HSE06 hybrid DFT gives a defect pair of the Li interstitial and a Li-for-Ga substitution in hexagonal GaN (charge +1, spin 1, about Cs symmetry, nucleus: Li with 3 N at 1.96 to 2.04 Å, 1 Li at 2.09 Å and 4 Ga at 2.43 to 2.63 Å, part of the defect, 1.96 Å from the atom with the most spin) an A(⁷Li) principal value (smallest in magnitude) of 2.64 MHz, an A(⁷Li) principal value (middle in magnitude) of 3.51 MHz and a largest-magnitude principal value of the ⁷Li hyperfine tensor of 9.18 MHz.

HSE06 hybrid DFT predicts that a defect pair of the Li interstitial and a La-for-Hf substitution in monoclinic HfO2 (charge +2, spin 1, about C1 symmetry, nucleus: Li with 5 O at 1.80 to 2.26 Å and 3 Hf at 2.51 to 2.78 Å, part of the defect, 2.03 Å from the atom with the most spin) has an A(⁷Li) principal value (smallest in magnitude) of -0.74 MHz, an A(⁷Li) principal value (middle in magnitude) of -2.24 MHz and a largest-magnitude principal value of the ⁷Li hyperfine tensor of -3.93 MHz.

HSE06 hybrid DFT predicts that a defect pair of a N-for-O substitution and a Li-for-Mg substitution in MgO in No. 225 (charge 0, spin 1, about C2v symmetry, nucleus: Li with 5 O at 1.96 to 2.16 Å and 1 N at 2.28 Å, part of the defect, 2.28 Å from the atom with the most spin) has an A(⁷Li) principal value (smallest in magnitude) of -2.36 MHz, an A(⁷Li) principal value (middle in magnitude) of -2.58 MHz and a largest-magnitude principal value of the ⁷Li hyperfine tensor of 4.69 MHz.